First-principles data

According to r2SCANh, Ba8Sr8Ti15SnO48 in I4mm has a computed bandgap of 3.16 eV.